hydroxyl-terminated α-Al2O3(0001) (15.3 μ-OH/nm²), band of the O-H stretch of OH bonded to two Al (the lower in wavenumber of 2 such; one mode per cell) at the reacting site after the step O-H* + O-HfCl3* → (O)2HfCl2* + HCl (earlier: HfCl4 binds at O-H and loses Cl as HCl), 1.4 nm² cell; r²SCAN+rVV10 (remark: such values missed their lab check in r2SCAN+rVV10; the product may have lower forms); harmonic vibrational frequency: 3778 1/cm; 0→1 transition wavenumber (Morse oscillator estimate): 3589 1/cm; harmonic frequency with H replaced by D: 2750 1/cm
H/Si(110) (H-capped everywhere but the reacting site), band of the twist of SiH2 bonded to Cl and Ge (one mode per cell) at the reacting site before the step SiH2Cl* → SiH* + HCl(g) (at two bonded surface atoms (Ge-SiH2Cl and Ge-H)), 1.3 nm² cell; r²SCAN+rVV10; harmonic vibrational frequency: 696 1/cm; harmonic frequency with H replaced by D: 501 1/cm
4H-SiC(0001) with one Si–H bond at every outermost Si atom, band of the Si-H stretch of SiH bonded to three C (3 modes per cell) at the reacting site after the step Si-H* + SiMe3(NMe2) → Si-SiMe3* + HNMe2, 1.0 nm² cell; DFT (PBEsol) (remark: the product may have lower forms); intensity-weighted average harmonic wavenumber: 2198 1/cm
OH-terminated α-cristobalite SiO2(101) with 4.9 single Si-OH groups per nm², band of the bend of OH bonded to Si (the lower in wavenumber of 2 such; 2 modes per cell) at the reacting site after the step Hf-O-H* + HfCl4 → Hf-O-HfCl3* + HCl (earlier: HfCl4 binds at O-H and loses Cl as HCl, then H2O replaces the grafted group's Cl with OH, releasing HCl (three times)), 1.6 nm² cell; r²SCAN+rVV10 (remark: such values missed their lab check in r2SCAN+rVV10; the product may have lower forms; less sure, as it couples to atoms that were held); intensity-weighted average harmonic wavenumber: 867 1/cm; harmonic frequency with H replaced by D: 670 1/cm
gaseous GaHBr2, name: dibromohydridogallium; ωB97X-D3(BJ); harmonic normal-mode frequency no. 1 of 6 counted from the lowest: 94 1/cm; harmonic normal-mode frequency no. 2 of 6 counted from the lowest: 298 1/cm; harmonic normal-mode frequency no. 3 of 6 counted from the lowest: 350 1/cm; harmonic normal-mode frequency no. 4 of 6 counted from the lowest: 440 1/cm; harmonic normal-mode frequency no. 5 of 6 counted from the lowest: 610 1/cm; harmonic normal-mode frequency no. 6 of 6 counted from the lowest: 2086 1/cm
rutile tin(IV) oxide, C_O defect, charge +2, C1 symmetry, local vibrational mode: the 2nd highest of 3, mainly a stretch of O-C; r2SCAN meta-GGA (remark: its lab check passed, but had no case like this); harmonic frequency: 1260 1/cm; harmonic frequency with ¹³C substituted for ¹²C at the defect C atom: 1228 1/cm; harmonic vibrational frequency with ¹⁸O substituted for ¹⁶O at an O site 1.31 Å from the defect C atom: 1236 1/cm
β-Si3N4(0001) with 6.0 NH2 and 6.0 NH per nm², band of the Mo-N stretch of N bonded to Mo and Si (mixed with the Si-N stretch of N bonded to Mo and Si; one mode per cell) at the reacting site after the step N-MoCl4* + NH3 → N-MoCl3(NH2)* + HCl (earlier: MoCl5 binds at N-H and loses Cl as HCl; one surface proton had also moved), 1.5 nm² cell; rev-vdW-DF2 (remark: such values missed their lab check in r2SCAN+rVV10; the product may have lower forms); harmonic vibrational frequency: 1043 1/cm
gaseous Ga(OH2)⁺, singlet, cation of: aquagallium; ωB97X-D3(BJ); harmonic normal-mode frequency no. 1 of 6 counted from the lowest: 250 1/cm; harmonic normal-mode frequency no. 2 of 6 counted from the lowest: 325 1/cm; harmonic normal-mode frequency no. 3 of 6 counted from the lowest: 455 1/cm; harmonic normal-mode frequency no. 4 of 6 counted from the lowest: 1644 1/cm; harmonic normal-mode frequency no. 5 of 6 counted from the lowest: 3771 1/cm; harmonic normal-mode frequency no. 6 of 6 counted from the lowest: 3858 1/cm
zincblende SiGe (No. 216), C_i defect, an ordered alloy, charge 0, C2v symmetry, local vibrational mode: the 2nd highest of 3, mainly a stretch of Ge-C; HSE06 at r²SCAN's lattice; harmonic frequency calculated in the 64-atom host supercell with one k-point: 791 1/cm
indium gallium zinc oxide (No. 10), Ga_Zn-O_i, Ga and Zn ordered in rows, charge -1, C1 symmetry, local vibrational mode: the only one found about its light atoms; HSE06 at r²SCAN's lattice (remark: its lab check passed, but had no case like this; further local modes may be missing); harmonic frequency: 923 1/cm
pristine Mo(110) slab, band of the symmetric Mo-F stretch of F bonded to three Mo (one mode per cell) at the reacting site before the step F* + H* → HF (earlier: HF dissociates at a bond to H), 1.1 nm² cell; r²SCAN+rVV10 (remark: such values missed their lab check in r2SCAN+rVV10); harmonic vibrational frequency: 412 1/cm; harmonic frequency with H replaced by D: 412 1/cm
pristine Ru(0001) slab, band of the Mo-O stretch of O bonded to Mo and Ru (one mode per cell) at the reacting site after the step MoOCl4 → MoOCl3* + Cl*, 1.0 nm² cell; rev-vdW-DF2 (remark: such values missed their lab check in r2SCAN+rVV10; the product may have lower forms); harmonic vibrational frequency: 739 1/cm
clean GaN(0001)-2×2 with Ga adatoms, band of the Ga-O stretch of OH bonded to Ga (one mode per cell) at the reacting site after the step H2O(g) → OH* + H* (at an adatom and the nearest rest atom (bare Ga and bare Ga)), 1.0 nm² cell; DFT (PBEsol) (remark: the product may have lower forms); harmonic vibrational frequency: 617 1/cm
hydroxylated m-HfO2(-111) (per nm²: 2.3 terminal OH, 2.3 μ-OH, 2.3 H2O), band of the bend of OH bonded to two Hf (mixed with the wag of OH2 bonded to Hf; bend of OH bonded to Hf; the lower in wavenumber of 2 such; 5 modes per cell), 1.3 nm² cell; r²SCAN+rVV10 (remark: such values missed their lab check in r2SCAN+rVV10); intensity-weighted average harmonic wavenumber: 762 1/cm; harmonic frequency with H replaced by D: 573 1/cm
gaseous Ni(N2)⁺, doublet, cation of: (dinitrogen)nickel; ωB97X-D3(BJ); harmonic normal-mode frequency no. 1 of 4 counted from the lowest: 239 1/cm; harmonic normal-mode frequency no. 2 of 4 counted from the lowest: 241 1/cm; harmonic normal-mode frequency no. 3 of 4 counted from the lowest: 275 1/cm; harmonic normal-mode frequency no. 4 of 4 counted from the lowest: 2504 1/cm
gaseous NbI2⁺, triplet, cation of: niobium diiodide; ωB97X-D3(BJ); harmonic normal-mode frequency no. 1 of 3 counted from the lowest: 57 1/cm; harmonic normal-mode frequency no. 2 of 3 counted from the lowest: 274 1/cm; harmonic normal-mode frequency no. 3 of 3 counted from the lowest: 320 1/cm
bixbyite diindium trioxide (No. 206), N_O-Si_In, charge 0, C1 symmetry, local vibrational mode: the 2nd highest of 7 found about its light atoms, mainly a stretch of O-Si; RPBE at r²SCAN's lattice (remark: its lab check passed, but had no case like this; the structure may be metastable in r2SCAN); harmonic frequency: 719 1/cm
gaseous WOBr⁺, triplet, cation of: bromooxotungsten; ωB97X-D3(BJ); harmonic normal-mode frequency no. 1 of 3 counted from the lowest: 191 1/cm; harmonic normal-mode frequency no. 2 of 3 counted from the lowest: 328 1/cm; harmonic normal-mode frequency no. 3 of 3 counted from the lowest: 1145 1/cm
otherwise H-covered Ge(001)-2×1, band of the Ge-H stretch of GeH bonded to two Ge (one mode per cell) at the reacting site after the step GeH3* → GeH* + H2(g) (at the two atoms of one dimer (Ge-GeH3 and Ge-H)), 2.6 nm² cell; DFT (PBEsol) (remark: the product may have lower forms); harmonic vibrational frequency: 1712 1/cm